Simulation summary

* BaCoSiO4 (space group I-4): r2SCAN+U (remark: the magnetic order is undecided) maximum local magnetic moment 2.52 Bohr magnetons, saturation magnetisation μ_0M_s 0.30 T, FM stabilisation energy against the most favourable competing order -0.1 meV per magnetic atom
* SrPt (space group Fm-3m): HSE06 computed band-gap energy 0.4 eV